Computed values

- PtMo₃Se₈ (R3̄, No. 148): r²SCAN magnetic moment 0.3 μB per atom
- AlIr₂VY (I4̄m2, No. 119): GGA-PBEsol lowest optical phonon at the zone centre (negative if imaginary) 109.7 cm⁻¹